DFT results

Task: estimate the optB88-vdW//r2SCAN+rVV10 result for the reaction Ru(tmm)(CO)3 → RuC6H6O2* + CO* (Ru(tmm)(CO)3 = tricarbonyl(trimethylenemethane)ruthenium) on (2×1) oxygen-covered Mo(110) surface (½ ML in threefold sites) (cell footprint 1.12 nm²) (remark: not checked against measurements).
Answer: energy of the adsorbed products relative to the separated reactants -0.88 eV

Q: What does rev-vdW-DF2//r2SCAN+rVV10 give for the reaction Si2Cl6 → Si(SiCl3)Cl2* + Cl* at a full inhibitor layer of aniline (bound by aniline → C6H6N* + ½ H2; 5.4 per nm²) on bare Cu(111) (1.48 nm² cell) (remark: not checked against measurements; a surface atom is drawn up, over an unknown barrier; from a constrained structure, not a true saddle; its electronic state is in doubt)?
A: The apparent activation energy relative to the separated reactants is 2.60 eV, the activation barrier relative to the adsorbed state is 2.93 eV and the ΔETS = ETS(with inhibitor) − ETS(without inhibitor), best site on each surface is 2.34 eV.

Q: What does optB88-vdW//r2SCAN+rVV10 give for dicarbonyl(cyclopentadienyl)(ethyl)ruthenium adsorbed on a full inhibitor layer of acetic acid (bound by AcOH → C2H3O2* + ½ H2; 5.6 per nm²) on bare TiN(100) slab (cell footprint 1.78 nm²) (remark: not checked against measurements)?
A: The adsorption energy of the intact molecule, negative when bound is -0.59 eV.

Q: What does transition-state theory on r2SCAN+rVV10 give for tricarbonyl(2,3-dimethylbutadiene)ruthenium adsorbed on amorphous Si₃N₄ with F and NH surface densities of 4.3 and 4.3 nm⁻², respectively (1.16 nm² slab cell, gas phase at 10 Pa) (remark: not checked against measurements; one patch of a glass that a learned potential made; the slab has a lower form)?
A: The log10 of the equilibrium site occupancy (fraction of sites) by the intact molecule at 250 °C, neglecting reactions is -7.2.

Q: What does ωB97M-V//r2SCAN+rVV10 give for the reaction Si2H6 → SiH2(SiH3)* + H* (with one of the surface's OH pulled off it and onto the Si, so that the unit has no bond to the surface) on amorphous Al2O3 with 7.2 OH per nm² (1.11 nm² cell) (remark: not checked against measurements; a product has no bond to the surface, and might desorb; one patch of a glass that a learned potential made; the slab has a lower form)?
A: The energy of the adsorbed products relative to the separated reactants is -0.30 eV.

Q: What does transition-state theory on optB88-vdW//r2SCAN+rVV10 give for the reaction Hf(NMe2)4 → C8H23HfN4* + H* (by C-H scission; Hf(NMe2)4 = tetrakis(dimethylamido)hafnium) at a full inhibitor layer of dichlorodimethylsilane (bound by SiMe2Cl2 → SiC2H6* + 2 Cl*; 2.0 per nm²), less one molecule per cell, on pristine W(110) (1.48 nm² slab cell, gas phase at 10 Pa) (remark: not checked against measurements; with estimated vibrations)?
A: The Arrhenius activation energy for reaction from the adsorbed state (250 °C) is 0.21 eV, the decadic logarithm of the rate coefficient in s⁻¹ for reaction out of the adsorbed state at 250 °C is 6.5, the log10(k_rev/s⁻¹) at 250 °C is 10.1 and the log10 of the reactive uptake coefficient at 250 °C is -2.9.

Task: estimate the transition-state theory on r2SCAN+rVV10 result for H2 adsorbed on O-WF₅*-bearing amorphous HfO₂ surface with 6.7 OH per nm², made by O-H* + WF₆ → O-WF₅* + HF (cell footprint 1.19 nm²) (remark: not checked against measurements; one patch of a glass that a learned potential made; the precursor's own reaction is doubtful).
Answer: decadic logarithm of the molecular desorption rate constant in s⁻¹ at 450 °C 13.2

Task: estimate the transition-state theory on rev-vdW-DF2//r2SCAN+rVV10 result for bis(cyclopentadienyl)cobalt adsorbed on a full inhibitor layer of acetylacetone (enol) (bound by Hacac → C5H7O2* + ½ H2; 2.5 per nm²), less one molecule per cell, on pristine Ru(0001) (cell footprint 1.57 nm²) (remark: not checked against measurements; with estimated vibrations).
Answer: Arrhenius activation energy of molecular desorption at 250 °C 0.98 eV, decadic logarithm of the molecular desorption rate constant in s⁻¹ at 150 °C 4.7, decadic logarithm of the molecular desorption rate constant in s⁻¹ at 250 °C 7.0 and decadic logarithm of the molecular desorption rate constant in s⁻¹ at 350 °C 8.5